Computed values

[optB88-vdW on rev-vdW-DF2 geometries] clean aluminum (111) surface, ordered monolayer of the phosphonic acid C11H26NO3P (R-PO(OH)2 → RPO3H* + ½ H2, R = 11-aminoundecyl), packing density 4.84 molecules/nm², 1 per supercell (remark: not checked against measurements; a thicker slab binds a little more weakly): SAM formation energy per molecule vs the unfunctionalized surface and gas-phase precursor (negative if exothermic) = -3.95 eV
[rev-vdW-DF2] clean iridium (111) surface, ordered monolayer of the thiol C12H23F3S (R-SH → RS* + ½ H2, R = 12,12,12-trifluorododecyl), packing density 4.49 molecules/nm², 2 per supercell (remark: not checked against measurements; a thicker slab probably binds a little more strongly): SAM formation energy per molecule vs the unfunctionalized surface and gas-phase precursor (negative if exothermic) = -2.71 eV, ΔE_rxn per unit area (vs uncoated surface + gas, negative if exothermic) = -12.2 eV/nm²
[BEEF-vdW on rev-vdW-DF2 geometries] clean copper (110) surface, ordered monolayer of the amine C18H39N (R-NH2 → RNH2*, R = octadecyl), packing density 3.72 molecules/nm², 1 per supercell (remark: not checked against measurements; a thicker slab binds a little more weakly): SAM formation energy per molecule vs the unfunctionalized surface and gas-phase precursor (negative if exothermic) = -1.68 eV
[BEEF-vdW on rev-vdW-DF2 geometries] clean silver (111) surface, ordered monolayer of the phosphonic acid C2H7O3P (R-PO(OH)2 → RPO3H* + ½ H2, R = ethyl), packing density 3.97 molecules/nm², 2 per supercell (remark: not checked against measurements): SAM formation energy per molecule vs the unfunctionalized surface and gas-phase precursor (negative if exothermic) = -0.87 eV, bare-surface work function Φ0 = 4.67 eV
[r2SCAN+rVV10 on rev-vdW-DF2 geometries] clean platinum (111) surface, ordered monolayer of the amine C12H27N (R-NH2 → RNH2*, R = dodecyl), packing density 3.75 molecules/nm², 1 per supercell (remark: not checked against measurements): SAM formation energy per molecule vs the unfunctionalized surface and gas-phase precursor (negative if exothermic) = -2.24 eV, bare-surface work function Φ0 = 5.84 eV
[r2SCAN+rVV10 on rev-vdW-DF2 geometries] bare rutile SnO2(110), ordered monolayer of the phosphonic acid C6H6F9O3P (R-PO(OH)2 → RPO3H* + H*, R = 1H,1H,2H,2H-perfluorohexyl, H* on a surface anion), packing density 1.86 molecules/nm², 2 per supercell (remark: not checked against measurements; sensitive to the slab's thickness; protons moved, so the layer isn't quite the equation's product): SAM formation energy per molecule vs the unfunctionalized surface and gas-phase precursor (negative if exothermic) = -4.97 eV
[BEEF-vdW on rev-vdW-DF2 geometries] (001) face of bare monoclinic ZrO2, ordered monolayer of the thiol C18H38S (R-SH → RS* + H*, R = octadecyl, H* on a surface anion), packing density 3.73 molecules/nm², 1 per supercell (remark: not checked against measurements; the surface may rebuild to a lower form): SAM formation energy per molecule vs the unfunctionalized surface and gas-phase precursor (negative if exothermic) = -2.00 eV
[BEEF-vdW on rev-vdW-DF2 geometries] bare tetragonal SrTiO3(001), SrO-ended, ordered monolayer of the carboxylic acid C11H5F17O2 (R-COOH → RCOO* + H*, R = 1H,1H,2H,2H-perfluorodecyl, H* on a surface anion), 1.65 molecules per nm², 1 per cell (remark: not checked against measurements): SAM formation energy per molecule vs the unfunctionalized surface and gas-phase precursor (negative if exothermic) = -3.16 eV